We ran HSE06 on cubic ordered HgSe0.25S0.75 (P-43m, #215) (remark: doubtful: it includes the strain energy of another functional's geometry) and found that its mixing enthalpy with respect to F-43m HgS and F-43m HgSe is 4.831 meV/atom. We ran PBE on cubic ordered HgSe0.75S0.25 (P-43m, #215) and found that its mixing enthalpy with respect to F-43m HgS and F-43m HgSe is 3.636 meV/atom.